Calculated properties

Mg$_3$S$_5$SeZn$_3$ in P1, #1; DFT (PBEsol); energy of formation -1.07 eV per atom
NiAl2O4 in Fd-3m; r2SCAN meta-GGA; energy of formation -2.57 eV per atom [expt.: formation enthalpy -459.25 kcal/mol (298 K)]
Al$_2$GaP$_3$ in P31m, #157; SCAN+rVV10 (remark: doubtful: it includes the strain energy of another functional's geometry); energy of formation -0.63 eV per atom
Fe3Co2Pt4 in C2/m; BEEF-vdW (remark: doubtful: it includes the strain energy of another functional's geometry); energy of formation -0.12 eV per atom
BaNiGa2 in R-3m; SevenNet-l3i5 (machine-learned potential); energy of formation -0.43 eV per atom
Ga$_{10}$La$_2$Pd in I4/mmm, #139; r2SCAN meta-GGA; energy of formation -0.59 eV per atom
As$_2$Ga$_3$In$_3$Sb$_4$ in C222, #21; r2SCAN+D3(BJ)-ATM+SOC (remark: doubtful: it includes the strain energy of another functional's geometry); energy of formation 0.02 eV per atom
As$_2$SSc$_3$ in Immm, #71; PET-MAD-S 1.6 (machine-learned potential); energy of formation -1.80 eV per atom
CuLa$_3$ in P4/mmm, #123; DFT-LDA (remark: doubtful: it includes the strain energy of another functional's geometry); energy of formation 0.02 eV per atom
AuCuSn in F-43m, #216; optB86b-vdW (remark: doubtful: it includes the strain energy of another functional's geometry); energy of formation -0.05 eV per atom
AuLa$_2$ in Pnma, #62; WC (remark: doubtful: it includes the strain energy of another functional's geometry); energy of formation -0.51 eV per atom
Nb$_2$S$_7$Se$_3$Sn$_3$ in Cm, #8, isolated sheet, 1 ML; SG4 (remark: doubtful: it includes the strain energy of another functional's geometry); energy of formation -0.57 eV per atom